Calculated properties

r2SCAN+rVV10 gives Rb2MoS4 (rubidium tetrathiomolybdate) (Pnma, no. 62) a 44 component of the elastic stiffness tensor in Voigt notation of 7.9 GPa, a 55 component of the elastic stiffness tensor in Voigt notation of 10.9 GPa and a 66 component of the elastic stiffness tensor in Voigt notation of 9.1 GPa.

r2SCAN meta-GGA gives GaNbRh2 (I4/mmm, no. 139) a 11 component of the elastic stiffness tensor in Voigt notation of 286 GPa, a 12 component of the elastic stiffness tensor in Voigt notation of 217 GPa, a 13 component of the elastic stiffness tensor in Voigt notation of 178 GPa, a 33 component of the elastic stiffness tensor in Voigt notation of 363 GPa, a 44 component of the elastic stiffness tensor in Voigt notation of 72.6 GPa and a 66 component of the elastic stiffness tensor in Voigt notation of 166 GPa.

r2SCAN meta-GGA gives In3Y7N2 (Cmmm, no. 65) a 44 component of the elastic stiffness tensor in Voigt notation of 49.2 GPa, a 55 component of the elastic stiffness tensor in Voigt notation of 63.7 GPa and a 66 component of the elastic stiffness tensor in Voigt notation of 40.1 GPa.

r2SCAN meta-GGA predicts that Ba3In9Bi2 (Immm) has a 44 component of the elastic stiffness tensor in Voigt notation of 12.3 GPa, a 55 component of the elastic stiffness tensor in Voigt notation of 16.3 GPa and a 66 component of the elastic stiffness tensor in Voigt notation of 26.1 GPa.